| Compound | Space group | System | Theory | Remark | Result | observed |
|---|---|---|---|---|---|---|
| VTi3O8 | C222 | - | DFT-LDA | - | mean atomic volume 10.8 Å^3/atom | - |
| ZnHgSeTe | P3m1 | (11-20) surface plane, 4.3-Å-thick slab | r²SCAN | - | surface energy per unit area 0.10 J/m² | - |
| Ni2GeSi | P21/m | (010) surface, 3.4 Å film | SevenNet-0 (machine-learned potential) | - | surface energy per unit area 1.14 J/m² | - |
| AlInAsSb | R3m | neutral aluminum monovacancy, 28-atom supercell | GGA-PBEsol | - | average outward displacement of the defect's nearest neighbors -0.182 Å; largest displacement magnitude among host-lattice atoms 0.474 Å | - |
| Ni2B | I4/mcm | (1 0 1) surface plane, 6.5-Å-thick slab | MACE-MPA-0 (machine-learned potential) | - | surface energy per unit area 2.74 J/m² | - |
| LiSr3 | Fm-3m | - | LDA (VWN) | - | DOS within ~0.4 eV of E_F 1.120 states/eV per atom | - |
| Ta2O5 | P2/m | fluorine-for-oxygen substitution (site 1 of 3), site fraction 1/20 | GGA-PBE | - | calculated largest energy gap near the Fermi level 2.224 eV; calculated E_LUMO − E_HOMO 0.000 eV | undoped Ta2O5 (phase not stated): band gap = 3.9 eV |
| Hg3STe2 | P3m1 | (11-20) surface, 8.9 Å film | GGA-PBEsol | doubtful: the cells may differ in a second way, such as a distortion that only some of them made, so their differences needn't come from the stated change | surface energy per unit area 0.11 J/m² | - |